CSe2 (space group Pnma), at 8 GPa
functional: GLLB-SC
computed minimum direct energy gap: 1.425 eV

Nb2Co3Ag2 (space group R3m)
functional: GGA-PBEsol
magnetic moment per atom: 0.37 μB/atom